trigonal BaSrPtAu (No. 156) by r2SCAN -> real permittivity ε′ at 633 nm -3.0, imaginary dielectric function ε2(633 nm) 7.9
orthorhombic HfAlSi (No. 63) by r2SCAN -> real permittivity ε′ at 633 nm 7.0, imaginary dielectric function ε2(633 nm) 24
rhombohedral LaRuIr2Al4 (No. 166) by r2SCAN -> real permittivity ε′ at 633 nm -0.28, imaginary dielectric function ε2(633 nm) 13
orthorhombic YPdIn (No. 62) by r2SCAN -> real permittivity ε′ at 633 nm -3.2, imaginary dielectric function ε2(633 nm) 19
rock-salt thulium arsenide (No. 225) by r2SCAN -> real permittivity ε′ at 633 nm 8.5, imaginary dielectric function ε2(633 nm) 11
La3Zn9Ga2 (Immm) by r2SCAN -> real permittivity ε′ at 633 nm -7.0, imaginary dielectric function ε2(633 nm) 24
tetragonal Y5ZnGa2 (No. 140) by r2SCAN -> real permittivity ε′ at 633 nm -8.3, imaginary dielectric function ε2(633 nm) 10
LaTaIr2Al (I-4m2) by r2SCAN -> real permittivity ε′ at 633 nm 0.32, imaginary dielectric function ε2(633 nm) 16
orthorhombic La2NiPdZn4 (No. 38) by r2SCAN -> real permittivity ε′ at 633 nm 2.6, imaginary dielectric function ε2(633 nm) 24
monoclinic Ca2RuGe2 (No. 12) by r2SCAN -> real permittivity ε′ at 633 nm 2.8, imaginary dielectric function ε2(633 nm) 13
PdPtBi6 (R-3) by r2SCAN+rVV10 -> real permittivity ε′ at 633 nm -21, imaginary dielectric function ε2(633 nm) 23
tetragonal Sc3Pd12Zn (No. 123) by r2SCAN -> real permittivity ε′ at 633 nm 17, imaginary dielectric function ε2(633 nm) 20
hexagonal TiP (titanium phosphide) (No. 194) by r2SCAN -> real permittivity ε′ at 633 nm -1.2, imaginary dielectric function ε2(633 nm) 18
tetragonal CaSc2Pd9 (No. 123) by r2SCAN -> real permittivity ε′ at 633 nm 14, imaginary dielectric function ε2(633 nm) 18
tetragonal HfZr2AgN (No. 123) by r2SCAN -> real permittivity ε′ at 633 nm 3.5, imaginary dielectric function ε2(633 nm) 21
Sc2HfPd3Ge3 (Amm2) by r2SCAN -> real permittivity ε′ at 633 nm 5.1, imaginary dielectric function ε2(633 nm) 19
tetragonal CaPt4P2 (No. 136) by r2SCAN -> real permittivity ε′ at 633 nm -3.7, imaginary dielectric function ε2(633 nm) 19
PuNiAs (P63/mmc) by r2SCAN -> real permittivity ε′ at 633 nm 3.6, imaginary dielectric function ε2(633 nm) 18
ScHfP2 (I41/amd) by r2SCAN -> real permittivity ε′ at 633 nm 4.7, imaginary dielectric function ε2(633 nm) 7.3
orthorhombic Hf2ZrSn (No. 63) by r2SCAN -> real permittivity ε′ at 633 nm 2.3, imaginary dielectric function ε2(633 nm) 21
orthorhombic MgPt5 (No. 65) by r2SCAN -> real permittivity ε′ at 633 nm -16, imaginary dielectric function ε2(633 nm) 29
monoclinic Y6AuSe5 (No. 12) by r2SCAN -> real permittivity ε′ at 633 nm -3.0, imaginary dielectric function ε2(633 nm) 9.3
cubic Ta3Al (No. 223) by r2SCAN -> real permittivity ε′ at 633 nm 1.9, imaginary dielectric function ε2(633 nm) 29
Zr12AlSn3 (P4/mmm) by r2SCAN -> real permittivity ε′ at 633 nm -2.0, imaginary dielectric function ε2(633 nm) 17